Computed values

r²SCAN+rVV10 run on orthorhombic (Pca2_1) Hf0.5Zr0.5O2(001) ferroelectric capacitor with Ta-terminated TaN(111) electrodes at zero bias, 8 cation planes thick, ordered alloy, rock-salt TaN strained to fit the film, abrupt single-domain model, polarization counted from cubic fluorite, with 1/2 O added for each outermost cation at its top interface, polarized away from the top interface, at the interface that the polarization points away from (remark: not checked against measurements; an electrode reconstructed) finished: surface density of contacts between the film's Hf and the electrode's Ta = 11.4 per nm², shortest contact distance between film Hf and electrode Ta atoms = 3.13 angstrom, mean interfacial bond length between film Hf and electrode Ta = 3.45 angstrom